crystal & space group & functional & remark & top optical phonon [cm-1] \\
\hline
trigonal Ga$_3$Hg$_3$S$_3$Te$_2$Se & P31m & rVV10 & without LO-TO splitting & 324 \\
Cd4S3Te & P3m1 & DFT-PBEsol & without LO-TO splitting & 289 \\